{"formula": "Langmuir–Hinshelwood step MoOF4* + H* → MoOF3* + HF* on the (110) surface of Mo precovered with 10.7 H per nm²", "case": "1.12 nm² cell", "xc": "harmonic transition-state theory on r2SCAN+rVV10//rev-vdW-DF2", "remark": "the same calculation in rev-vdW-DF2 missed its lab check on clean surfaces' barriers; the barrier may be too high, as the path starts above the reactants' lowest state; the barrier may be too low, as DFT didn't follow the whole path; may be too fast, as any rise to the separated fragments isn't counted", "log10 of the forward rate constant in s⁻¹ at 200 °C, per site at unit coverages": -4.9, "log10 of the forward rate constant in s⁻¹ at 300 °C, per site at unit coverages": -1.7, "log10 of the forward rate constant in s⁻¹ at 400 °C, per site at unit coverages": 0.6}